Calculated properties

[DD-r2SCAN] Si2N2O [Cmc21], Al on Si's site next to a vacancy of O, in its lowest form at each charge (remark: not checked against measurements): relaxation volume (charge -1, Fermi level at the valence band top) = 1.7 Å³, relaxation volume (charge -1, Fermi level at the conduction band bottom) = -8.4 Å³, slope of the formation energy with tensile biaxial strain in the (001) plane (charge -1, Fermi level at the valence band top) = 39 meV/%, slope of the formation energy with tensile strain under uniaxial stress along [100] (charge -1, Fermi level at the valence band top) = 61 meV/%
[RPBE//rev-vdW-DF2] the reaction O2* → 2 O* on Ru(0001) precovered with 3.1 Me-amd per nm², 1.59 nm² cell, Me-amd: N,N'-dimethylacetamidinate (remark: not checked against measurements): reaction energy (each species adsorbed separately) = -3.22 eV
[rev-vdW-DF2] the reaction CH3CH2OH* → CH2CH2OH* + H* on Ir(111) precovered with 1.9 (Cp) per nm², 1.61 nm² cell (remark: not checked against measurements; the layer has a lower arrangement that the search missed): reaction energy (each species adsorbed separately) = -0.15 eV
[B3LYP-D4/C-PCM] the second intermediate in the aqueous oxidation of the Si-Si bond of SiF3-SiH3 (a cluster model of silicon) by H2O2 with F⁻, 3 further explicit waters, etchant at 1 mol/L, its parts already together, multistep oxidation; at this point: adduct: Si-Si distance (bond to the leaving group) = 2.397 Å, Si-O distance (new bond) = 1.832 Å, angle between the new bond and the bond to the leaving group = 86 degrees
[B3LYP-D4/C-PCM] second transition state in the aqueous cleavage of the Ge-O bond of Ge(OH)3-OSiH3 (a cluster model of SiGe's oxide) by OH⁻, 4 further explicit waters, etchant at 1 mol/L, associative path; at this point: H transfer: Ge-O distance (bond to the leaving group) = 1.845 Å, magnitude of the imaginary frequency = 175 cm-1
[B3LYP-D4/C-PCM] first transition state in the aqueous oxidation of the Si-H bond of Si(OSiH3)2(SiH3)-H (a cluster model of silicon's native oxide) by H2SO5, 3 further explicit waters, etchant at 1 mol/L, its parts already together, multistep oxidation; at this point: Si-O forms and 3 H transfers: Si-H distance (bond to the leaving group) = 1.469 Å, magnitude of the imaginary frequency = 265 cm-1, Si-O distance (forming bond) = 1.943 Å, angle between the forming bond and the bond to the leaving group = 88 degrees
[HSE06 on r2SCAN geometries] cubic indium phosphide (InP) [No. 216], In recoil, primary knock-on atom with 4 bonds to P, initial kinetic energy 14.3 eV, directed along [0.34 0.92 -1], 49° from head-on with a bonded neighbor, aimed 1.0 Å wide of the In atom 4.0 Å ahead, one 144-atom simulation at 0 K (remark: not checked against measurements): energy stored in the relaxed damage = 5.64 eV
[rev-vdW-DF2] the reaction CH3CH* → CH3* + CH* on Co/Si-terminated CoSi2(110): C-C distance in the transition state (breaking bond) = 1.97 Å, magnitude of the transition state's imaginary frequency (rigid slab) = 436 cm-1, net Bader charge on the adsorbate in the transition state = -1.25 e, zero-point correction to the forward barrier = -0.08 eV
[r2SCAN] amorphous phase of In-Ga-Zn-O with 3:2:1 cation stoichiometry, O atom (bonded to 2 In and 2 Zn; 3.69 Å from the defect) at interstitial H (charge +1; as a hydroxyl; nearest metals Zn at 2.4 Å, In at 2.5 Å, Zn at 2.5 Å, Ga at 2.6 Å and Zn at 2.7 Å) (remark: not checked against measurements; a learned potential made the glass; without the cell's charged background, about 0.2 eV higher per unit of positive charge; with the core hole its sign may differ): initial-state O 1s binding-energy shift (relative to its element's mean in the defect-free film) = 0.51 eV, initial-state O 1s binding-energy shift (relative to the same atom without the defect) = 0.07 eV
[HSE06] baddeleyite-type hafnium oxide, Li(i)-La(Hf) complex, charge +1, spin 1/2, about C1 symmetry, nucleus: Hf with 7 O at 2.03 to 2.73 Å and 1 Li at 2.58 Å, 2.73 Å from the atom with the most spin (remark: the isotropic part lacks core polarization): isotropic ¹⁷⁷Hf hyperfine coupling a = -13.7 MHz, axial ¹⁷⁷Hf hyperfine coupling b (A∥ = a + 2b) = -0.43 MHz
[r2SCAN+rVV10 on rescaled rev-vdW-DF2 geometries] subsurface interstitial O under the Si-terminated C49-TiSi2(021) surface, axes a < c < b, the most weakly bound atom of an adsorbed layer of 9.8 O atoms/nm² (8 per cell), with the others left on the surface, most stable site 2.37 to 4.73 Å deep (remark: the same calculation in rev-vdW-DF2 missed its lab check on pure metals; the real surface would probably be partly covered by its own adatoms; the layer reconstructs the surface, and other reconstructions may be lower; a whole plane shifted sideways, so it may depend on the slab's size): energy relative to O on the surface = 2.34 eV
[r2SCAN ΔSCF on r2SCAN+rVV10 geometries] hydroxylated monoclinic ZrO2(-111), with 4.5 bridging OH per nm², surface O atom (bonded to H and Zr; accepting an H bond from N, accepting an H bond from O; 0.4 Å above the adsorbate-free surface's top heavy atom) beside intact adsorbed NH3, coverage 0.75 per nm² (remark: its lab check passed, but had no case like this; a bond of the surface opens): core-level O 1s binding energy (from the vacuum level of the adsorbate-free surface, calibrated to one measured line) = 535.49 eV, core-level O 1s binding-energy shift (relative to the substrate's own line) = 0.83 eV, initial-state part of the O 1s shift (relative to the substrate's own line) = -0.22 eV, final-state (screening) part of the O 1s shift (relative to the substrate's own line) = 1.05 eV
[r2SCAN+rVV10] 2D HfOBr2 (monolayer, NbOI2 prototype), initialized with a polar distortion and relaxed (remark: not checked against measurements; it has no polar well; another form is lower than the polar one): Hf-O distance (Hf with 6 neighbors) = 1.97 Å, Hf-Br distance (Hf with 6 neighbors) = 2.69 Å
[r2SCAN+rVV10] AlN(10-10) passivated with one NH2 group on every outermost Al and one H atom on every outermost N, band of the bend of NH bonded to Al and Hf (mixed with the antisymmetric Al-N stretch of NH bonded to three Al; the lower in wavenumber of 2 such; one mode per cell) at the reacting site before the step N-H* + N-Hf(NH2)3* → (N)2Hf(NH2)2* + NH3 (earlier: HfCl4 binds at N-H and loses Cl as HCl, then NH3 replaces the grafted group's Cl with NH2, releasing HCl (three times)), supercell cross-section 0.9 nm² (remark: not checked against measurements; less sure, as it couples to atoms that were held): infrared intensity (per cell, field normal to the surface) = 0.1 km/mol
[HSE06 on r2SCAN geometries] Ga2O3 with an amorphous structure, Ga atom (with a share of the trapped electrons; neighbours O at 1.88, 2.01, 2.04 and 2.34 Å; nearest metal Ga at 2.64 Å; 1.67 Å from the defect) at an O vacancy (charge 0; the missing O was bonded to 3 Ga; nearest metals Ga at 1.7 Å, Ga at 1.7 Å, Ga at 2.1 Å, Ga at 3.1 Å and Ga at 3.2 Å) (remark: such values missed their lab check; a learned potential made the glass): quadrupole coupling C_Q of ⁷¹Ga = -27.6 MHz, field-gradient asymmetry η = 0.20
[r2SCAN] amorphous oxide of In and Zn in the atomic ratio 1:5, 11 O atoms (those within 4 Å of the defect) at an O vacancy holding one H (charge -1; as H on metal; the missing O was bonded to 1 In and 3 Zn; nearest metals Zn at 1.8 Å, Zn at 2.0 Å, Zn at 2.2 Å, In at 2.7 Å and Zn at 3.0 Å) (remark: not checked against measurements; a learned potential made the glass; it may ionize in a larger cell; metals trap two of the electrons, and in HSE06 such forms are almost never as stable as charge +1; includes a lasting rearrangement of the glass; without the cell's charged background, about 0.2 eV higher per unit of positive charge): mean initial-state O 1s binding-energy shift (relative to the same atoms without the defect) = 0.07 eV